{"formula": "Ni₂Co(PO₄)₂", "sg": "P2₁", "xc": "r²SCAN+U", "rms displacement along one axis at 0 K (Ni) [Å]": 0.040, "rms displacement along one axis at 0 K (Co) [Å]": 0.041, "rms displacement along one axis at 0 K (P) [Å]": 0.039, "rms displacement along one axis at 0 K (O) [Å]": 0.054}
{"formula": "SrMnIrO₆", "sg": "P312", "xc": "r²SCAN+U", "rms displacement along one axis at 0 K (Sr) [Å]": 0.042, "rms displacement along one axis at 0 K (Mn) [Å]": 0.037, "rms displacement along one axis at 0 K (Ir) [Å]": 0.028, "rms displacement along one axis at 0 K (O) [Å]": 0.056}